First-principles data

HSE06 hybrid DFT run on PdSn2 [I4/mcm] finished: lowest optical phonon at the zone centre (negative if imaginary) = 62.59 cm⁻¹
HSE06 hybrid DFT run on MgZn₄SSe₄ [I4̄m2], ε_[001] = -2%, uniaxial finished: lowest optical phonon at the zone centre (negative if imaginary) = 50.69 cm⁻¹
DFT (PBEsol) run on Cu2PdZn4 [I4/mmm] finished: lowest optical phonon at the zone centre (negative if imaginary) = 48.99 cm⁻¹, resistivity from phonons at 300 K (in the basal plane) = 13.68 μΩ cm, resistivity from phonons at 300 K (along c) = 7.554 μΩ cm, electron-phonon coupling constant λ = 0.293, electrons' mean free path at 300 K = 14.70 nm
r2SCAN meta-GGA run on Ta₃Ir₅ [Amm2], under 6 GPa finished: lowest optical phonon at the zone centre (negative if imaginary) = 85.22 cm⁻¹
HSE06+D3(BJ) run on AsPO2F6 [P-1] finished: lowest optical phonon at the zone centre (negative if imaginary) = 34.39 cm⁻¹
DFT (PBEsol) run on BiAlF₆ [R3̄], under 12 GPa finished: lowest optical phonon at the zone centre (negative if imaginary) = 88.50 cm⁻¹
HSE06+D3 run on GaSF [R3m] finished: lowest optical phonon at the zone centre (negative if imaginary) = 106.4 cm⁻¹
PET-OMat-S (machine-learned potential) run on ZrAgSn [F4̄3m] finished: lowest optical phonon at the zone centre (negative if imaginary) = 144.4 cm⁻¹